According to r²SCAN+rVV10, CdSn₃At₈ in Pm has a calculated band gap of 1.38 eV. At the DFT-r2SCAN level, the (110) surface of YTaO4 in I41md (9.8 Å film) shows a calculated band gap of 4.29 eV. As measured, bulk YTaO4 (phase not stated) has an optical gap of 5.2 eV (luminescence excitation spectrum). According to optB86b-vdW, a neutral Mo-site vacancy (V_Mo) in W₂MoS₅Te in P3m1 (36-atom supercell, referenced to the pure elements) (remark: doubtful: it includes the strain energy of another functional's geometry) has a formation energy of 6.65 eV. According to r²SCAN+D3(BJ), CsRbAg2Br6 in I-4m2 (remark: doubtful: it includes the strain energy of another functional's geometry) has an energy of mixing from RbAgBr3 and CsAgBr3 in the I4/m structure of 0.755 meV/atom. At the DFT-PBEsol level, a neutral Te-on-Se antisite in MgZn3SeTe3 in Cm (32-atom cell) shows a mean outward shift of the defect site's first shell of neighbours of 0.132 Å and a largest shift of a host atom of 0.204 Å. According to DFT-HSE06, LiNaPb₂Br₅Cl in P1 has a calculated band gap of 4.02 eV. According to DFT-HSE06, a (010) slab of Cs₂LiSb in Cmcm (slab thickness = 17.5 Å) has a surface energy of 0.36 J/m². At the DFT (LDA) level, BaCuAuP₄ in Fdd2 (remark: doubtful: it includes the strain energy of another functional's geometry) shows an energy of mixing from BaAu2P4 and BaCu2P4 in the Fddd structure of -1.100 meV/atom. According to DFT-r2SCAN, neutral antisite Pd on the Y sublattice (Pd_Y) in Y₂Pd₂Ga₃ in C2/m (28-atom supercell, referenced to the pure elements) has a formation energy of 1.47 eV. According to WC, Mg₂Hg₄Se₃Te₃ in P1 has a calculated gap between filled and empty levels of 0.052 eV. At the r²SCAN+rVV10 level, substitutional Pb on the Ta site (Pb_Ta) (site 2 of 2) in 6R-TaSe₂ in R3m (1/8 substitution) shows a lattice constant a of 3.552 Å, a lattice constant c of 37.98 Å, a mean distance from the doped site to its 6 nearest neighbours of 2.834 Å and a change in volume per atom of 4.737 %. According to WC, the (010) surface of LaSb2 in P21/c (14.5 Å film) has a work function of 3.54 eV.